Calculated properties

[DFT (r2SCAN)] LaCu₄AsP₂ (P4/nmm, no. 129): net magnetic moment μ = 0.0 Bohr magnetons per atom
[r²SCAN+rVV10] CaGa₂As₂O₇ (R32, no. 155): net magnetic moment μ = 0.0 Bohr magnetons per atom
[r²SCAN+rVV10] Sc₉Al₃O₂ (P-3m1, no. 164): net magnetic moment μ = 0.3 Bohr magnetons per atom
[DFT (r2SCAN)] yttrium manganite (YMnO₃) (P6₃cm, no. 185) (remark: the magnetic order is undecided): net magnetic moment μ = 0.3 Bohr magnetons per atom; vs measured: YMnO3 (hexagonal, P63cm): saturation moment per atom 0.04 μB (in a saturating field, average per Mn over oxygen-deficient strained film on Al2O3 with coexisting ferromagnetic and antiferromagnetic regions, SQUID magnetometry)
[r²SCAN+rVV10] FeHg₇As₈P₈ (P1, no. 1) (remark: the magnetic order is undecided): net magnetic moment μ = 0.1 Bohr magnetons per atom
[r²SCAN+rVV10] Sr₃Ir (P-31m, no. 162): net magnetic moment μ = 0.0 Bohr magnetons per atom
[r²SCAN0] Ba₁₅CrHf₁₆O₄₈ (I4mm, no. 107) (remark: the magnetic order is undecided): net magnetic moment μ = 0.1 Bohr magnetons per atom
[DFT (r2SCAN)] luberoite (Pt₅Se₄): net magnetic moment μ = 0.0 Bohr magnetons per atom
[r²SCAN+rVV10] Hg₃InI₄ (Cmcm, no. 63): net magnetic moment μ = 0.0 Bohr magnetons per atom
[r²SCAN+rVV10] Sc₆Se₂S (P2₁/c, no. 14): net magnetic moment μ = 0.0 Bohr magnetons per atom
[DFT (r2SCAN)] Fe₇Ni₅ (P4/mmm, no. 123): net magnetic moment μ = 1.9 Bohr magnetons per atom
[vdW-DF3-opt2] Tl₂SnAs₂Se₆ (P-3, no. 147): net magnetic moment μ = 0.0 Bohr magnetons per atom
[optB86b-vdW] Ta₂Mo₃ (I4/mmm, no. 139): net magnetic moment μ = 0.0 Bohr magnetons per atom
[DFT (r2SCAN)] ThPd5Al2 (I4/mmm): net magnetic moment μ = 0.0 Bohr magnetons per atom
[hybrid DFT (HSE06)] lithium boron nitride (Li₃BN₂) (P4₂/mnm, no. 136): net magnetic moment μ = 0.0 Bohr magnetons per atom
[DFT (r2SCAN)] BaPdP₂O₇ (P-1, no. 2): net magnetic moment μ = 0.0 Bohr magnetons per atom
[DFT (r2SCAN)] CoSi₃P₃ (P2₁, no. 4): net magnetic moment μ = 0.0 Bohr magnetons per atom
[r²SCAN+rVV10] CdGaSbTe (Pmn2₁, no. 31): net magnetic moment μ = 0.0 Bohr magnetons per atom
[DFT (r2SCAN)] Y(CO₃)₂ (C2/c, no. 15): net magnetic moment μ = 0.1 Bohr magnetons per atom
[hybrid DFT (HSE06)] verbeekite (palladium diselenide): net magnetic moment μ = 0.0 Bohr magnetons per atom
[HSEsol] PbCd3Zn8Te12 (P1): net magnetic moment μ = 0.0 Bohr magnetons per atom
[hybrid DFT (HSE06)] CuAlOTe (P4/nmm): net magnetic moment μ = 0.0 Bohr magnetons per atom
[r²SCAN+rVV10] Ag₂Te₂S (C2/m, no. 12): net magnetic moment μ = 0.0 Bohr magnetons per atom
[DFT (r2SCAN)] Zr4GeN2 (Cmcm): net magnetic moment μ = 0.0 Bohr magnetons per atom
[DFT (r2SCAN)] Ca2Pd7ZnP3 (I-4m2): net magnetic moment μ = 0.0 Bohr magnetons per atom
[DFT (r2SCAN)] NiAl₁₅Sn₈O₃₂ (P1, no. 1) (remark: the magnetic order is undecided): net magnetic moment μ = 0.1 Bohr magnetons per atom
[DFT (r2SCAN)] ordered InAs₀.₅P₀.₅ (P-4m2, no. 115): net magnetic moment μ = 0.0 Bohr magnetons per atom
[r²SCAN+rVV10] monoclinic arsenic triselenide (P2₁/c, no. 14): net magnetic moment μ = 0.0 Bohr magnetons per atom
[DFT (r2SCAN)] Ta₂₇S₅₀ (P1, no. 1): net magnetic moment μ = 0.0 Bohr magnetons per atom
[hybrid DFT (HSE06)] CaYScO₄ (Pnma, no. 62): net magnetic moment μ = 0.0 Bohr magnetons per atom
[hybrid DFT (HSE06)] NaLuTe₂ (R-3m, no. 166): net magnetic moment μ = 0.0 Bohr magnetons per atom
[r²SCAN+U] weberite-type Ag2NiCrF7 (Imma) (remark: the magnetic order is undecided): net magnetic moment μ = 0.1 Bohr magnetons per atom